Simulation summary

glassy Ga0.6Al0.22Sn0.18O1.59
functional: r2SCAN with HSE06's shift
remark: a learned potential made the glass
refractive index at 633 nm: 1.888

glassy Ta0.65Si0.21Hf0.14O2.33
functional: r2SCAN with HSE06's shift
remark: a learned potential made the glass
theoretical Tauc bandgap Eg: 4.86 eV
refractive index at 633 nm: 1.968

glassy B0.69Si0.31O1.66
functional: r2SCAN+rVV10
remark: a learned potential made the glass
mass density: 1.945 g/cm^3
Young's modulus: 25.6 GPa
average number of nearest neighbors per cation: 3.30
avg. bond length: 1.460 angstrom
formation energy E_f: -2.67 eV per atom

glassy Hf0.52Y0.24Ta0.13Ti0.11O1.94
functional: r2SCAN with HSE06's shift
remark: a learned potential made the glass
theoretical Tauc bandgap Eg: 4.47 eV
refractive index at 633 nm: 2.095

glassy SnInGaOx (Sn:In:Ga = 55:31:14)
functional: r2SCAN with HSE06's shift
remark: a learned potential made the glass
refractive index at 633 nm: 2.070

glassy Ge0.39S0.316Se0.194Si0.1
functional: DFT-HSE06
remark: a learned potential made the glass
theoretical energy gap excluding band tails: 2.00 eV

glassy Hf0.71Al0.17Si0.12O1.92
functional: r2SCAN with HSE06's shift
remark: a learned potential made the glass
theoretical Tauc bandgap Eg: 5.70 eV
refractive index at 633 nm: 1.972

glassy Y0.59Al0.41Ox
functional: DFT-r2SCAN
remark: a learned potential made the glass
static dielectric constant ε0: 14.0

glassy silicon oxynitride (SiO1.172N0.552)
functional: a learned potential
mass density: 2.551 g/cm^3
number density n: 76.68 atoms/nm³
coordination number averaged over all cations: 3.995

glassy yttrium oxide
functional: DFT-r2SCAN
remark: a learned potential made the glass
static dielectric constant ε0: 17.7

glassy S0.31Ge0.28As0.27Te0.14
functional: DFT-r2SCAN
remark: a learned potential made the glass
static dielectric constant ε0: 12.8

glassy S0.374Ge0.31As0.27Se0.046
functional: DFT-HSE06
remark: a learned potential made the glass
theoretical energy gap excluding band tails: 1.96 eV